Relaxed structures from a DFT study of O on Si's site at the Frank partial of interstitial type in Si (Fd-3m)

They can include metastable forms and reference structures, such as a clean host or a free molecule. Learned potentials proposed many of the starting structures, and made any amorphous part.

The defect in the dipole's cell (OSi623), relaxed in r2SCAN:
624
Lattice="20.0514 -20.3168 -0.0005 20.2121 20.3168 -0.0013 0 0 15.3992" pbc="T T T"
Si 25.36 -12.382 0.017
Si 18.647 -9.76 0.015
Si 14.111 -9.176 0.002
Si 20.897 -9.006 0.034
Si 14.131 -6.781 0.039
Si 32.246 -3.704 0.035
Si 32.503 -1.348 0.025
Si 25.559 6.782 0.025
Si 18.793 9.022 0.035
Si 21.042 9.771 0.012
Si 14.327 12.417 0.023
Si 25.378 -10.036 0.051
Si 27.661 -9.498 0.093
Si 27.663 -7.11 0.104
Si 20.925 -6.655 0.07
Si 29.924 -6.512 0.11
Si 23.206 -5.962 0.087
Si 16.364 -5.903 0.062
Si 29.945 -4.103 0.138
Si 23.255 -3.586 0.12
Si 16.38 -3.521 0.111
Si 25.548 -2.878 0.142
Si 11.797 -2.816 0.116
Si 18.659 -2.739 0.117
Si 21.033 2.75 0.112
Si 27.888 2.833 0.092
Si 23.311 3.53 0.096
Si 16.446 3.608 0.13
Si 23.324 5.911 0.052
Si 16.489 5.985 0.092
Si 9.774 6.569 0.126
Si 18.768 6.671 0.07
Si 12.037 7.152 0.112
Si 12.032 9.536 0.094
Si 14.315 10.07 0.055
Si 25.591 -0.461 0.225
Si 18.711 -0.366 0.179
Si 20.988 0.378 0.171
Si 14.161 2.897 0.16
Si 9.756 4.17 0.173
Si 27.875 0.329 0.348
Si 14.172 0.474 0.272
Si 11.911 -0.295 0.422
Si 31.679 1.116 1.427
Si 8.3 -1.341 1.476
Si 6.012 -1.137 1.605
Si 5.955 1.125 1.661
Si 33.914 1.145 1.746
Si 3.847 1.958 1.747
Si 37.817 1.982 1.748
Si 22.083 18.35 1.742
Si 19.751 -19.145 1.763
Si 17.558 -15.993 1.844
Si 6.386 -4.773 1.84
Si 8.503 -3.638 1.838
Si 35.954 -1.993 1.8
Si 33.885 -1.109 1.837
Si 31.229 3.456 1.765
Si 33.29 4.726 1.836
Si 22.13 16.008 1.84
Si 19.934 19.159 1.767
Si 24.118 -16.058 1.873
Si 19.754 -15.202 1.861
Si 26.442 -13.245 1.941
Si 19.754 -12.87 1.899
Si 15.255 -12.251 1.888
Si 21.989 -12.14 1.918
Si 15.268 -9.889 1.922
Si 10.805 -9.585 1.888
Si 17.497 -9.024 1.943
Si 10.853 -7.204 1.885
Si 33.331 -4.704 1.902
Si 35.64 -4.273 1.89
Si 6.362 4.744 1.898
Si 33.286 7.065 1.863
Si 28.838 7.196 1.873
Si 22.19 9.031 1.939
Si 28.885 9.577 1.882
Si 24.419 9.886 1.916
Si 17.701 12.157 1.921
Si 24.428 12.243 1.884
Si 19.936 12.884 1.899
Si 26.612 13.217 1.862
Si 13.248 13.282 1.944
Si 19.936 15.215 1.862
Si 28.739 -10.427 2.021
Si 22.011 -9.804 1.956
Si 24.287 -9.174 1.978
Si 30.997 -7.469 2.022
Si 24.311 -6.81 2.01
Si 17.517 -6.66 1.982
Si 26.591 -6.188 2.034
Si 12.974 -6.038 1.967
Si 19.78 -5.881 1.998
Si 12.965 -3.599 2.03
Si 19.816 -3.516 2.035
Si 22.107 -2.784 2.047
Si 15.225 -2.738 2.042
Si 24.469 2.75 2.026
Si 19.879 3.531 2.033
Si 26.725 3.609 2.012
Si 19.91 5.894 1.996
Si 26.713 6.043 1.955
Si 13.102 6.214 2.039
Si 22.173 6.669 1.974
Si 15.382 6.834 2.014
Si 8.693 7.508 2.035
Si 15.403 9.199 1.981
Si 17.68 9.822 1.957
Si 10.952 10.464 2.019
Si 26.634 -3.78 2.065
Si 28.912 -3.128 2.105
Si 22.151 -0.408 2.09
Si 17.569 0.423 2.11
Si 24.431 0.353 2.125
Si 17.591 2.8 2.056
Si 10.787 3.159 2.132
Si 13.066 3.804 2.076
Si 15.302 -0.341 2.168
Si 28.863 -0.686 2.376
Si 10.871 0.719 2.423
Si 8.822 -0.07 3.34
Si 30.922 0.041 3.31
Si 5.034 -1.928 3.552
Si 7.148 1.595 3.586
Si 20.765 -18.342 3.694
Si 32.577 -1.603 3.68
Si 2.878 -1.159 3.659
Si 36.888 -1.143 3.727
Si 2.85 1.155 3.672
Si 36.893 1.169 3.703
Si 34.773 1.987 3.681
Si 30.003 4.089 3.716
Si 18.966 18.351 3.72
Si 20.831 -15.999 3.782
Si 23.047 -15.261 3.801
Si 16.476 -15.215 3.777
Si 16.437 -12.898 3.811
Si 23.078 -12.946 3.841
Si 18.648 -12.093 3.828
Si 11.954 -10.25 3.809
Si 14.113 -9.175 3.849
Si 9.704 -6.547 3.799
Si 5.182 -4.219 3.756
Si 9.725 -4.155 3.786
Si 32.266 -3.884 3.841
Si 7.441 3.882 3.82
Si 34.517 4.262 3.768
Si 30.003 6.502 3.762
Si 32.121 7.698 3.786
Si 25.574 9.178 3.844
Si 27.737 10.241 3.806
Si 21.047 12.112 3.827
Si 27.782 12.606 3.791
Si 23.26 12.919 3.806
Si 23.226 15.241 3.769
Si 16.655 15.261 3.82
Si 18.869 16.009 3.79
Si 25.357 -12.387 3.867
Si 25.372 -10.043 3.901
Si 18.65 -9.754 3.865
Si 27.656 -9.511 3.943
Si 20.898 -9.005 3.884
Si 14.132 -6.78 3.887
Si 20.922 -6.655 3.92
Si 23.201 -5.966 3.937
Si 16.366 -5.902 3.91
Si 27.9 2.815 3.938
Si 23.31 3.531 3.944
Si 23.322 5.912 3.901
Si 16.488 5.985 3.941
Si 18.768 6.672 3.918
Si 25.556 6.786 3.875
Si 18.793 9.023 3.885
Si 12.033 9.536 3.941
Si 21.041 9.771 3.862
Si 14.317 10.067 3.905
Si 14.332 12.412 3.872
Si 16.617 12.952 3.852
Si 27.655 -7.128 3.955
Si 29.918 -6.542 3.965
Si 29.945 -4.145 3.999
Si 23.246 -3.59 3.972
Si 16.381 -3.521 3.958
Si 25.532 -2.881 3.994
Si 11.797 -2.816 3.966
Si 18.66 -2.738 3.964
Si 18.717 -0.365 4.021
Si 20.997 0.378 4.01
Si 21.033 2.751 3.96
Si 14.16 2.897 4.009
Si 16.446 3.608 3.978
Si 9.754 4.169 4.023
Si 9.773 6.568 3.975
Si 12.036 7.152 3.96
Si 25.532 -0.461 4.091
Si 14.171 0.474 4.12
Si 27.791 0.308 4.215
Si 11.912 -0.296 4.27
Si 8.293 -1.342 5.328
Si 31.427 1.346 5.276
Si 6.003 -1.138 5.46
Si 5.947 1.124 5.518
Si 33.705 1.149 5.506
Si 19.792 -19.147 5.637
Si 35.862 -1.952 5.636
Si 33.758 -1.111 5.605
Si 3.835 1.954 5.607
Si 37.87 1.985 5.633
Si 22.104 18.346 5.606
Si 19.963 19.159 5.642
Si 24.114 -16.062 5.725
Si 17.566 -15.991 5.699
Si 19.759 -15.2 5.714
Si 13.076 -13.209 5.717
Si 15.262 -12.234 5.738
Si 10.807 -9.588 5.732
Si 10.855 -7.206 5.731
Si 6.384 -4.772 5.691
Si 35.631 -4.25 5.737
Si 8.502 -3.639 5.689
Si 31.193 3.636 5.659
Si 6.358 4.741 5.749
Si 33.303 4.785 5.697
Si 28.849 7.18 5.7
Si 28.891 9.567 5.719
Si 24.426 12.246 5.735
Si 26.611 13.218 5.712
Si 19.941 15.213 5.718
Si 22.136 16.005 5.694
Si 26.439 -13.249 5.792
Si 19.756 -12.869 5.751
Si 21.989 -12.141 5.77
Si 15.27 -9.877 5.773
Si 22.009 -9.806 5.807
Si 24.284 -9.178 5.828
Si 17.499 -9.019 5.793
Si 17.516 -6.657 5.832
Si 12.975 -6.038 5.815
Si 19.778 -5.881 5.848
Si 33.336 -4.737 5.767
Si 26.727 3.606 5.849
Si 19.908 5.896 5.846
Si 26.716 6.04 5.798
Si 22.17 6.671 5.823
Si 22.188 9.033 5.79
Si 15.404 9.197 5.832
Si 17.682 9.818 5.811
Si 24.417 9.89 5.765
Si 17.705 12.151 5.779
Si 19.939 12.882 5.753
Si 13.251 13.257 5.804
Si 28.736 -10.434 5.872
Si 30.997 -7.485 5.877
Si 24.306 -6.815 5.859
Si 26.585 -6.196 5.882
Si 26.624 -3.79 5.91
Si 12.966 -3.599 5.879
Si 19.81 -3.517 5.886
Si 22.098 -2.786 5.898
Si 15.226 -2.738 5.891
Si 22.123 -0.41 5.947
Si 24.465 2.749 5.873
Si 17.589 2.802 5.905
Si 19.876 3.532 5.881
Si 13.067 3.805 5.925
Si 13.103 6.214 5.889
Si 15.383 6.833 5.864
Si 8.69 7.502 5.886
Si 10.951 10.452 5.871
Si 28.903 -3.145 5.955
Si 15.303 -0.341 6.014
Si 17.57 0.424 5.955
Si 24.389 0.353 5.985
Si 10.789 3.159 5.982
Si 28.814 -0.705 6.216
Si 10.876 0.719 6.271
Si 30.869 0.075 7.123
Si 8.829 -0.071 7.186
Si 5.033 -1.93 7.414
Si 7.158 1.595 7.431
Si 34.674 1.946 7.448
Si 32.53 -1.581 7.504
Si 2.877 -1.16 7.53
Si 2.848 1.153 7.543
Si 36.823 1.171 7.523
Si 20.763 -18.343 7.578
Si 20.828 -16 7.639
Si 16.467 -15.227 7.627
Si 9.707 -6.551 7.647
Si 5.183 -4.221 7.61
Si 9.728 -4.158 7.635
Si 36.848 -1.142 7.56
Si 29.96 4.162 7.603
Si 34.51 4.235 7.613
Si 29.983 6.55 7.63
Si 32.117 7.717 7.642
Si 27.743 10.232 7.648
Si 27.786 12.6 7.636
Si 23.225 15.24 7.626
Si 18.863 16.012 7.638
Si 18.933 18.354 7.564
Si 23.045 -15.261 7.654
Si 16.429 -12.906 7.661
Si 23.076 -12.947 7.693
Si 25.355 -12.39 7.718
Si 18.642 -12.099 7.678
Si 11.951 -10.237 7.663
Si 18.646 -9.758 7.716
Si 14.112 -9.169 7.701
Si 20.894 -9.009 7.734
Si 14.131 -6.777 7.738
Si 32.246 -3.872 7.68
Si 7.443 3.883 7.669
Si 23.321 5.913 7.748
Si 25.556 6.788 7.717
Si 18.793 9.023 7.74
Si 25.576 9.178 7.689
Si 21.042 9.771 7.715
Si 21.047 12.112 7.682
Si 14.334 12.401 7.729
Si 23.26 12.919 7.66
Si 16.613 12.959 7.7
Si 16.647 15.273 7.665
Si 25.369 -10.046 7.752
Si 27.653 -9.515 7.793
Si 27.649 -7.133 7.805
Si 20.918 -6.658 7.77
Si 29.913 -6.551 7.814
Si 23.197 -5.969 7.787
Si 16.365 -5.901 7.761
Si 29.931 -4.156 7.849
Si 23.239 -3.593 7.82
Si 16.379 -3.52 7.809
Si 25.524 -2.884 7.841
Si 11.799 -2.817 7.815
Si 18.657 -2.738 7.815
Si 21.027 2.752 7.807
Si 27.886 2.827 7.785
Si 23.303 3.534 7.789
Si 16.446 3.609 7.83
Si 16.488 5.988 7.794
Si 9.774 6.566 7.826
Si 18.768 6.672 7.771
Si 12.037 7.149 7.811
Si 12.033 9.532 7.794
Si 14.318 10.06 7.759
Si 25.508 -0.462 7.935
Si 18.703 -0.365 7.873
Si 20.975 0.379 7.862
Si 14.161 2.898 7.859
Si 9.755 4.168 7.873
Si 14.176 0.474 7.97
Si 11.915 -0.296 8.12
Si 27.764 0.308 8.051
Si 31.407 1.373 9.074
Si 8.308 -1.343 9.176
Si 6.022 -1.138 9.309
Si 33.68 1.155 9.34
Si 33.721 -1.104 9.446
Si 5.967 1.124 9.366
Si 19.716 -19.146 9.49
Si 6.39 -4.778 9.54
Si 8.506 -3.642 9.538
Si 35.83 -1.94 9.481
Si 3.861 1.958 9.456
Si 37.771 1.974 9.486
Si 31.182 3.652 9.507
Si 33.3 4.782 9.542
Si 22.126 16.008 9.546
Si 22.066 18.351 9.462
Si 19.911 19.159 9.499
Si 24.119 -16.058 9.575
Si 17.549 -15.999 9.553
Si 19.747 -15.206 9.566
Si 13.076 -13.21 9.565
Si 26.441 -13.247 9.642
Si 19.747 -12.874 9.602
Si 15.26 -12.235 9.589
Si 21.983 -12.145 9.62
Si 15.269 -9.878 9.624
Si 10.805 -9.583 9.588
Si 17.497 -9.02 9.644
Si 10.853 -7.203 9.585
Si 33.329 -4.728 9.607
Si 35.623 -4.241 9.583
Si 6.363 4.743 9.598
Si 26.707 6.052 9.645
Si 28.834 7.204 9.567
Si 22.192 9.03 9.64
Si 28.883 9.582 9.579
Si 24.421 9.884 9.616
Si 17.698 12.162 9.631
Si 24.431 12.241 9.585
Si 19.933 12.887 9.605
Si 26.617 13.21 9.561
Si 19.931 15.219 9.571
Si 28.737 -10.432 9.723
Si 22.005 -9.81 9.657
Si 24.28 -9.181 9.678
Si 30.995 -7.484 9.728
Si 24.301 -6.819 9.709
Si 17.515 -6.658 9.683
Si 26.58 -6.2 9.731
Si 12.974 -6.037 9.667
Si 19.777 -5.882 9.699
Si 12.965 -3.599 9.731
Si 19.809 -3.518 9.737
Si 22.096 -2.787 9.748
Si 15.225 -2.738 9.742
Si 24.451 2.752 9.718
Si 19.878 3.53 9.733
Si 26.706 3.62 9.69
Si 19.911 5.893 9.697
Si 13.103 6.214 9.741
Si 22.174 6.668 9.674
Si 15.382 6.838 9.719
Si 8.693 7.505 9.736
Si 15.402 9.204 9.691
Si 17.679 9.825 9.663
Si 10.951 10.453 9.721
Si 13.247 13.266 9.651
Si 26.614 -3.795 9.757
Si 28.889 -3.15 9.798
Si 22.107 -0.41 9.792
Si 17.569 0.423 9.811
Si 24.363 0.356 9.824
Si 17.59 2.801 9.756
Si 10.79 3.16 9.832
Si 13.068 3.805 9.776
Si 15.303 -0.341 9.868
Si 28.775 -0.71 10.031
Si 10.88 0.72 10.121
Si 30.833 0.083 10.88
Si 8.834 -0.073 11.039
Si 5.04 -1.932 11.252
Si 32.48 -1.571 11.35
Si 7.165 1.596 11.285
Si 34.55 1.928 11.345
Si 20.768 -18.342 11.395
Si 2.887 -1.16 11.361
Si 36.769 -1.139 11.437
Si 2.853 1.154 11.373
Si 36.729 1.173 11.4
Si 18.874 18.363 11.43
Si 20.832 -15.999 11.483
Si 23.048 -15.259 11.502
Si 16.448 -15.237 11.481
Si 16.419 -12.915 11.514
Si 23.077 -12.945 11.542
Si 18.634 -12.103 11.53
Si 11.952 -10.244 11.515
Si 9.706 -6.55 11.501
Si 5.185 -4.223 11.456
Si 9.728 -4.158 11.487
Si 32.243 -3.865 11.523
Si 7.446 3.884 11.52
Si 29.949 4.151 11.453
Si 34.484 4.226 11.472
Si 29.984 6.544 11.48
Si 32.117 7.707 11.493
Si 25.577 9.176 11.544
Si 27.741 10.235 11.511
Si 21.049 12.111 11.528
Si 27.785 12.601 11.494
Si 23.262 12.917 11.506
Si 23.227 15.239 11.47
Si 16.631 15.288 11.52
Si 18.848 16.019 11.492
Si 25.357 -12.387 11.567
Si 25.371 -10.043 11.602
Si 18.643 -9.762 11.567
Si 27.654 -9.51 11.644
Si 14.111 -9.172 11.552
Si 20.893 -9.01 11.585
Si 14.131 -6.779 11.589
Si 20.919 -6.659 11.621
Si 23.198 -5.969 11.638
Si 16.365 -5.902 11.612
Si 27.862 2.832 11.613
Si 23.307 3.531 11.645
Si 23.323 5.911 11.602
Si 16.489 5.984 11.643
Si 18.769 6.67 11.619
Si 25.558 6.784 11.575
Si 18.794 9.021 11.586
Si 12.033 9.537 11.646
Si 21.043 9.77 11.563
Si 14.313 10.082 11.616
Si 14.321 12.433 11.594
Si 16.604 12.973 11.554
Si 27.651 -7.127 11.655
Si 29.912 -6.544 11.662
Si 29.932 -4.148 11.695
Si 23.24 -3.594 11.671
Si 16.38 -3.521 11.66
Si 25.525 -2.883 11.69
Si 11.798 -2.816 11.666
Si 18.658 -2.738 11.667
Si 18.71 -0.365 11.729
Si 20.986 0.378 11.722
Si 21.03 2.75 11.661
Si 14.162 2.897 11.71
Si 16.447 3.607 11.68
Si 9.758 4.171 11.723
Si 9.775 6.57 11.676
Si 12.039 7.153 11.662
Si 25.473 -0.465 11.767
Si 27.703 0.323 11.844
Si 14.174 0.474 11.822
Si 11.915 -0.296 11.972
Si 31.196 1.239 12.942
Si 8.303 -1.343 13.026
Si 6.015 -1.138 13.155
Si 5.958 1.124 13.211
Si 19.754 -19.146 13.31
Si 33.514 1.154 13.258
Si 3.849 1.958 13.298
Si 37.819 1.977 13.291
Si 22.089 18.347 13.291
Si 19.943 19.16 13.319
Si 24.119 -16.058 13.423
Si 17.56 -15.998 13.394
Si 19.754 -15.201 13.411
Si 19.754 -12.87 13.449
Si 15.244 -12.252 13.44
Si 10.807 -9.588 13.44
Si 10.854 -7.207 13.436
Si 6.387 -4.774 13.39
Si 35.603 -4.224 13.442
Si 8.504 -3.64 13.389
Si 35.721 -1.913 13.371
Si 33.569 -1.086 13.361
Si 31.116 3.566 13.366
Si 6.363 4.745 13.448
Si 33.258 4.733 13.399
Si 33.269 7.071 13.419
Si 28.845 7.185 13.428
Si 28.888 9.57 13.435
Si 24.429 12.243 13.435
Si 19.936 12.885 13.449
Si 26.613 13.216 13.413
Si 19.934 15.216 13.412
Si 22.13 16.005 13.39
Si 26.442 -13.246 13.491
Si 21.99 -12.137 13.469
Si 15.263 -9.89 13.474
Si 22.014 -9.8 13.506
Si 24.292 -9.166 13.528
Si 17.493 -9.026 13.494
Si 33.283 -7 13.52
Si 17.514 -6.662 13.533
Si 12.974 -6.039 13.518
Si 19.777 -5.883 13.549
Si 33.301 -4.655 13.496
Si 19.911 5.894 13.547
Si 26.715 6.04 13.501
Si 22.173 6.668 13.525
Si 22.191 9.03 13.49
Si 15.403 9.2 13.533
Si 17.68 9.821 13.507
Si 24.419 9.885 13.467
Si 17.701 12.156 13.471
Si 28.738 -10.428 13.573
Si 30.991 -7.473 13.579
Si 24.321 -6.798 13.558
Si 26.604 -6.165 13.58
Si 26.661 -3.746 13.606
Si 12.965 -3.6 13.581
Si 19.812 -3.518 13.587
Si 28.949 -3.057 13.628
Si 22.101 -2.786 13.601
Si 15.225 -2.738 13.593
Si 24.464 2.748 13.574
Si 17.591 2.8 13.607
Si 19.879 3.53 13.584
Si 26.722 3.605 13.552
Si 13.067 3.805 13.626
Si 13.103 6.214 13.59
Si 15.382 6.834 13.565
Si 8.693 7.508 13.586
Si 10.952 10.461 13.572
Si 22.131 -0.409 13.655
Si 15.303 -0.341 13.719
Si 17.569 0.423 13.662
Si 24.403 0.352 13.696
Si 10.79 3.16 13.682
Si 28.858 -0.562 13.785
O 30.351 0.168 13.898
Si 10.876 0.72 13.972
Si 8.828 -0.07 14.887
Si 5.035 -1.929 15.101
Si 7.157 1.596 15.131
Si 34.659 1.924 15.135
Si 20.762 -18.341 15.241
Si 2.88 -1.159 15.207
Si 36.837 -1.139 15.241
Si 2.848 1.155 15.221
Si 36.818 1.173 15.202
Si 18.924 18.353 15.24
Si 20.832 -15.998 15.331
Si 16.46 -15.236 15.32
Si 9.705 -6.549 15.35
Si 5.182 -4.219 15.306
Si 9.727 -4.157 15.336
Si 29.963 4.122 15.333
Si 34.505 4.213 15.306
Si 29.99 6.521 15.349
Si 32.116 7.699 15.349
Si 27.784 12.603 15.341
Si 23.225 15.24 15.319
Si 18.858 16.011 15.333
Si 23.049 -15.257 15.35
Si 16.426 -12.915 15.358
Si 23.081 -12.943 15.39
Si 18.639 -12.101 15.376
Si 11.952 -10.25 15.366
Si 7.444 3.884 15.369
Si 25.577 9.175 15.393
Si 27.74 10.237 15.358
Si 21.047 12.112 15.376
Si 23.261 12.918 15.356
Si 16.61 12.96 15.391
Si 16.642 15.272 15.352
